Simulation summary

Compound & Case & Functional & Remark & Relative enthalpy ΔH at 298 K (isolated reactants taken as zero) [kJ mol⁻¹] \\
\hline
post-reaction complex of the abstraction WBr5 + GeH3 → WBr4 + GeH3Br in the gas phase & triplet spin state & r2SCAN-D4//ωB97X-D3(BJ) & not checked against measurements; strong spin-orbit coupling is left out & -170.6 \\
the reactant complex of the gas-phase abstraction AlH(CH3)2 + F → AlH(CH2)(CH3) + HF & doublet & PBE0-D3(BJ)//ωB97X-D3(BJ) & not checked against measurements & -343.2 \\
initial complex formed between Hf(NH2)2I2 and NH3 in the gas phase before protolytic cleavage to Hf(NH2)3I and HI & S = 0 & PBE0-D3(BJ)//ωB97X-D3(BJ) & not checked against measurements & -81.8 \\
reactant complex (RC) for PtF6 + HN(CH3)2 → Pt(N(CH3)2)F5 + HF (protolysis, gas phase) & triplet spin state & r2SCAN-D4//ωB97X-D3(BJ) & not checked against measurements; strong spin-orbit coupling is left out & -227.8 \\
initial complex formed between Ga(CH3)2F and HF in the gas phase before protolytic cleavage to Ga(CH3)F2 and CH4 & S = 0 & ωB97M-V//ωB97X-D3(BJ) & not checked against measurements & -49.0 \\
the reactant complex of the gas-phase ligand exchange YCl3 + SiH(CH3)3 → YHCl2 + SiCl(CH3)3 & singlet & r2SCAN-D4//ωB97X-D3(BJ) & not checked against measurements & -65.9 \\
post-reaction complex of the gas-phase protolysis PtF6 + N2H4 → Pt(NH2NH)F5 + HF & triplet spin state & r2SCAN-D4//ωB97X-D3(BJ) & not checked against measurements; strong spin-orbit coupling is left out & -319.2 \\
initial complex of BHCl2 with AlH3 on the gas-phase ligand-exchange pathway to BH2Cl + AlH2Cl & S = 0 & r2SCAN-D4//ωB97X-D3(BJ) & not checked against measurements & -92.8 \\
the reactant complex of the gas-phase silylation WOF4 + SiH2Cl2 → WO(SiHCl2)F3 + HF & singlet & PBE0-D3(BJ)//ωB97X-D3(BJ) & not checked against measurements & -24.5 \\
post-reaction complex of the gas-phase protolysis SiF(NH2)3 + NH3 → Si(NH2)4 + HF & S = 0 & ωB97M-V//ωB97X-D3(BJ) & not checked against measurements & 44.0 \\
the reactant complex of the gas-phase ligand exchange Ru(dmpd)2 + AlCl3 → Ru(dmpd)Cl + Al(dmpd)Cl2 & singlet; dmpd: 2,4-dimethylpentadienyl & PW6B95-D3(BJ)//ωB97X-D3(BJ) & not checked against measurements & -102.4 \\
product complex of the gas-phase ligand exchange Ir(hfac)(CO)2 + Al(CH3)3 → Ir(CH3)(CO)2 + Al(hfac)(CH3)2 & singlet; hfac: hexafluoroacetylacetonate & ωB97M-V//ωB97X-D3(BJ) & not checked against measurements & -193.5 \\